Q: What does PET-MAD-S 1.6 (machine-learned potential) give for YInS₂ (space group R-3m, No. 166)?
A: The lowest zone-center optical phonon frequency (negative if imaginary) is 47.53 cm⁻¹.